Simulation summary

r2SCAN+rVV10 run on (001) surface of SnF4, reaction Sn* + CH3CN(g) → Sn(CH3CN)* at a top Sn atom (originally bonded to 6 F), 1.65 nm² supercell (remark: not checked against measurements) finished: ΔE_rxn for the ligand-uptake step = -1.05 eV
ωB97M-V//r2SCAN+rVV10 run on HfF4(-111), reaction Hf(OCH3)2* + F* + Si(CH3)3(OCH3)(g) → Hf(OCH3)3* + SiF(CH3)3(g) at a top Hf atom (originally bonded to 6 F), 1.78 nm² cell (remark: not checked against measurements; a state may be metastable) finished: ΔE_rxn for the ligand-uptake step = -0.24 eV
rev-vdW-DF2//r2SCAN+rVV10 run on (0001) surface of LaF3, reaction La(tfac)2* + F* + Htfac(g) → La(tfac)3* + HF(g) (tfac = trifluoroacetylacetonate) at a top La atom (originally bonded to 9 F), 1.33 nm² supercell (remark: not checked against measurements; a state may be metastable) finished: ΔE_rxn for the ligand-uptake step = 0.62 eV
rev-vdW-DF2//r2SCAN+rVV10 run on bare bixbyite Sc2O3(111), reaction Sc(Me2amd)* + H(Me2amd)(g) → Sc(Me2amd)2* + H* (on O) (Me2amd = N,N'-dimethylacetamidinate) at a top Sc atom (originally bonded to 5 O), 1.67 nm² cell (remark: not checked against measurements; a state may be metastable) finished: ΔE_rxn for the ligand-uptake step = -0.23 eV
rev-vdW-DF2//r2SCAN+rVV10 run on GaN(0001), with three F for every four top Ga atoms, reaction Ga* + F* + Ga(NMe2)3(g) → Ga(NMe2)* + GaF(NMe2)2(g) at a top Ga atom (originally bonded to 3 N and 3 F), 1.40 nm² cell (remark: not checked against measurements; the polar slab has an unscreened field) finished: ΔE_rxn for the ligand-uptake step = -0.79 eV
rev-vdW-DF2//r2SCAN+rVV10 run on ZnF2(110) carrying one additional ZnF2 formula unit, reaction Zn* + F* + CH3OH(g) → Zn(OCH3)* + HF(g) at the added Zn atom (originally bonded to 5 F), 1.65 nm² supercell (remark: not checked against measurements) finished: ΔE_rxn for the ligand-uptake step = 0.03 eV
HSE06-D3(BJ)//r2SCAN+rVV10 run on bare bixbyite Y2O3(111), reaction Y(acnac)* + Hacnac(g) → Y(acnac)2* + H* (on O) (acnac = 4-iminopent-2-en-2-olate) at a top Y atom (originally bonded to 5 O), 1.94 nm² cell (remark: not checked against measurements; a state may be metastable) finished: ΔE_rxn for the ligand-uptake step = -2.29 eV
RPBE//r2SCAN+rVV10 run on fluorinated (-111)-oriented slab of monoclinic HfO2 with 18.3 × 10¹⁴ fluorine atoms per cm², reaction Hf(Me2amd)2* + F* + H(Me2amd)(g) → Hf(Me2amd)3* + HF(g) (Me2amd = N,N'-dimethylacetamidinate) at a top Hf atom (originally bonded to 6 F; already out on the surface, 6.3 Å from its lattice site), rebuilt surface structure, A_cell = 1.31 nm² (remark: not checked against measurements; includes a rearrangement of the surface; the surface has many rebuilt forms, and lower ones may exist; the surface is metastable, as it has a lower form) finished: ΔE_rxn for the ligand-uptake step = 2.11 eV
r2SCAN+rVV10 run on six-coordinated surface site of ScF3(100), reaction Sc* + F* + SiBr4(g) → ScBr* + SiFBr3(g) at a top Sc atom (originally bonded to 6 F), 1.62 nm² supercell (remark: not checked against measurements) finished: ΔE_rxn for the ligand-uptake step = -0.59 eV
r2SCAN+rVV10 run on ZrF4 in the amorphous phase, reaction Zr* + PMe3(g) → Zr(PMe3)* at a top Zr atom (originally bonded to 6 F), 1.39 nm² supercell (remark: not checked against measurements; one site of one small amorphous model) finished: ΔE_rxn for the ligand-uptake step = -1.50 eV
HSE06-D3(BJ)//r2SCAN+rVV10 run on α-PdCl2(110), reaction Pd(PMe3)* + PMe3(g) → Pd(PMe3)2* at a top Pd atom (originally bonded to 4 Cl), 1.55 nm² supercell (remark: not checked against measurements; a state may be metastable) finished: ΔE_rxn for the ligand-uptake step = -1.67 eV
RPBE//r2SCAN+rVV10 run on (111) surface of CaF2, reaction Ca* + F* + Zn(C2H5)2(g) → Ca(C2H5)* + ZnF(C2H5)(g) at a top Ca atom (originally bonded to 7 F), 1.52 nm² supercell (remark: not checked against measurements) finished: ΔE_rxn for the ligand-uptake step = 2.27 eV
RPBE//r2SCAN+rVV10 run on GaF3(01-12) at its fivefold site, reaction Ga(tfac)2* + F* + Htfac(g) → Ga(tfac)3* + HF(g) (tfac = trifluoroacetylacetonate) at a top Ga atom (originally bonded to 5 F), 2.01 nm² cell (remark: not checked against measurements; a state may be metastable) finished: ΔE_rxn for the ligand-uptake step = 1.62 eV
r2SCAN+rVV10 run on (110) surface of CuBr, reaction Cu* + NH3(g) → Cu(NH3)* at a top Cu atom (originally bonded to 3 Br), 1.78 nm² supercell (remark: not checked against measurements; the whole slab distorted, so it may not be the real surface) finished: ΔE_rxn for the ligand-uptake step = -0.91 eV
HSE06-D3(BJ)//r2SCAN+rVV10 run on FeF3(01-12) (5-fold-coordinated site), reaction FeCl* + F* + HCl(g) → FeCl2* + HF(g) at a top Fe atom (originally bonded to 5 F), 1.33 nm² supercell (remark: not checked against measurements; a state may be metastable) finished: ΔE_rxn for the ligand-uptake step = 0.28 eV
RPBE//r2SCAN+rVV10 run on fluorinated alpha-Al2O3(0001), 10.2 F/nm², reaction Al* + F* + CH3OH(g) → Al(OCH3)* + HF(g) at a top Al atom (originally bonded to 3 F and 3 O), rebuilt surface structure, A_cell = 1.37 nm² (remark: not checked against measurements; the surface has many rebuilt forms, and lower ones may exist) finished: ΔE_rxn for the ligand-uptake step = -0.16 eV
rev-vdW-DF2//r2SCAN+rVV10 run on a-SiO2, 1.4 free OH per square nanometre, reaction Si(CH3COO)3* + CH3COOH(g) → Si(CH3COO)4* + H* (on O) at a top Si atom (originally bonded to 4 O), 1.45 nm² supercell (remark: not checked against measurements; a state may be metastable; another Si also takes a fifth neighbour, which the equation doesn't show; one patch of a glass that a learned potential made; the site is in a strained three-membered ring; the surface is metastable, as it has a lower form) finished: ΔE_rxn for the ligand-uptake step = -0.64 eV
r2SCAN+rVV10 run on α-AlF3(11-20), reaction Al(NMe2)2* + F* + HNMe2(g) → Al(NMe2)3* + HF(g) at a top Al atom (originally bonded to 5 F), 1.39 nm² supercell (remark: not checked against measurements; a state may be metastable) finished: ΔE_rxn for the ligand-uptake step = 2.29 eV
ωB97M-V//r2SCAN+rVV10 run on (010) surface of YF3, reaction YI* + F* + SiI4(g) → YI2* + SiFI3(g) at a top Y atom (originally bonded to 8 F), 1.66 nm² supercell (remark: not checked against measurements) finished: ΔE_rxn for the ligand-uptake step = -0.45 eV
HSE06-D3(BJ)//r2SCAN+rVV10 run on (001) surface of CuCl2, reaction Cu* + SMe2(g) → Cu(SMe2)* at a top Cu atom (originally bonded to 4 Cl), 1.67 nm² supercell (remark: not checked against measurements; a lower magnetic state may exist; a state may be metastable; its electronic state is in doubt) finished: ΔE_rxn for the ligand-uptake step = -0.17 eV
HSE06-D3(BJ)//r2SCAN+rVV10 run on (10-10) surface of LaCl3, reaction La* + Cl* + HNMe2(g) → La(NMe2)* + HCl(g) at a top La atom (originally bonded to 8 Cl), 1.96 nm² supercell (remark: not checked against measurements) finished: ΔE_rxn for the ligand-uptake step = 1.51 eV
HSE06-D3(BJ)//r2SCAN+rVV10 run on (10-14) surface of MnCl2, reaction Mn(PF3)* + PF3(g) → Mn(PF3)2* at a top Mn atom (originally bonded to 5 Cl), 1.58 nm² supercell (remark: not checked against measurements; a state may be metastable) finished: ΔE_rxn for the ligand-uptake step = 0.39 eV
r2SCAN+rVV10 run on CoCl2(10-14), reaction Co* + N2H4(g) → Co(N2H4)* at a top Co atom (originally bonded to 5 Cl), 1.49 nm² cell (remark: not checked against measurements) finished: ΔE_rxn for the ligand-uptake step = -1.26 eV
rev-vdW-DF2//r2SCAN+rVV10 run on fluorinated anatase TiO2(101), with 10.3 F per nm², reaction TiI* + F* + SiI4(g) → TiI2* + SiFI3(g) at a top Ti atom (originally bonded to 4 O and 2 F), 1.16 nm² cell (remark: not checked against measurements; a state may be metastable) finished: ΔE_rxn for the ligand-uptake step = 0.15 eV